First-principles data

RPBE on rescaled rev-vdW-DF2 geometries run on Ag substituting for one Ta atom at a depth of 1.3 Å in Al-terminated Al3Ta(110), Ag moves off-site on relaxation (remark: the same calculation in rev-vdW-DF2 missed its lab check on pure metals) finished: substitution energy (Ag taken from solid Ag, Ta returned to solid Ta) = 1.17 eV, segregation energy (from the like site 4.0 Å deep, negative if this site is favored) = -0.43 eV
HSE06-D3//r²SCAN+rVV10 run on TaCl5 on an unpassivated Si(100) wafer surface, p(2×2) with buckled dimers, coverage 0.85 per nm², reacted: split into TaCl4 (on Si) and Cl (on Si), 1 Ta-Cl bond opened (remark: the same calculation in r2SCAN+rVV10 missed its lab check; other products may be lower) finished: reactive adsorption energy from the gas (negative if exothermic) = -2.77 eV
HSE06 run on O vacancy near the amorphous SiO2/amorphous InGaZnO4 interface, distance to interface 2 = 3.1 Å, in a-InGaZnO4, nearest neighbors 1 × Ga, 1 × In, 1 × Zn (remark: one site in one model; not converged with the cell's size; a lower structure may be missing; this method missed its lab check) finished: effective correlation energy U (charge +1) = -0.18 eV
PBEsol run on Ir on Pt(111) in pseudomorphic registry (remark: the same calculation in r2SCAN+rVV10 missed its lab check on wetting) finished: energy per atom to add monolayer 1 from the unstrained bulk metal (negative if it wets) = 0.57 eV, energy per atom to add monolayer 2 from the unstrained bulk metal = -0.09 eV, energy per atom to add monolayer 3 from the unstrained bulk metal = 0.00 eV, change in surface energy from the first monolayer, against the bulk metal = 1.36 J/m², binding energy per atom of the first monolayer against free atoms (positive if bound) = 7.81 eV, energy per atom to bury the first monolayer under the substrate's top layer = -0.41 eV
scalar-relativistic r²SCAN run on free pair of neutral sodium and chlorine atoms, most stable electronic state found finished: energy of the next electron configuration found above the lowest (0.125 Å apart) = 0.53 eV, energy of the next electron configuration found above the lowest (0.25 Å apart) = 0.71 eV, energy of the next electron configuration found above the lowest (0.3 Å apart) = 0.05 eV, energy of the next electron configuration found above the lowest (0.4 Å apart) = 0.22 eV, energy of the next electron configuration found above the lowest (0.45 Å apart) = 0.44 eV
transition-state theory on optB88-vdW//r²SCAN+rVV10 run on W(110) (clean surface), bis(tert-butylimido)bis(dimethylamido)molybdenum adsorbed on a full inhibitor layer of butanal (bound by butanal → C4H7O* + ½ H2; 4.0 per nm²), less one molecule per cell,, 1.48 nm² supercell, gas pressure 10 Pa (remark: not checked against measurements; with estimated vibrations) finished: log10 of the equilibrium fractional coverage by the intact molecule, ignoring reactions (250 °C) = -4.4
rev-vdW-DF2 run on cyclo[CH2CH2CHCHCH] surface species on molybdenum (111) (remark: this method missed its lab check) finished: formation energy (against CH4(g) and H2(g)) = 3.43 eV
r²SCAN + transition-state theory run on interstitial H in non-crystalline In-Zn oxide of metal ratio In:Zn = 1:3, site mean (remark: a learned potential made the glass; not checked against measurements) finished: log10 of the lowest-barrier hop's rate per second (charge +1, the proton moves to another O, at 100 °C) = 6.0, log10 of the lowest-barrier hop's rate per second (charge +1, the proton moves to another O, at 250 °C) = 8.0, log10 of the lowest-barrier hop's rate per second (charge +1, the proton moves to another O, at 400 °C) = 9.1